Simulation summary

Q: What does r²SCAN on a learned potential's geometries give for an added carbon atom in amorphous W₆₄B₂₀N₁₆ (mean over cells) (remark: an unconverged hop may be higher; a learned potential made the glass)?
A: The average site-to-site jump length along the minimum-barrier percolating pathway is 1.4 angstrom.

Task: estimate the r²SCAN on a learned potential's geometries result for an added nitrogen atom in amorphous Al₆₀Ti₄₀ (mean over cells) (remark: a learned potential made the glass).
Answer: average site-to-site jump length along the minimum-barrier percolating pathway 1.3 angstrom